Cs2AgYBr6 (Fm-3m, #225), neutral hydrogen interstitial defect (H_i), 30-site supercell / DFT (PBEsol) / maximum atomic displacement in the host lattice 0.121 Å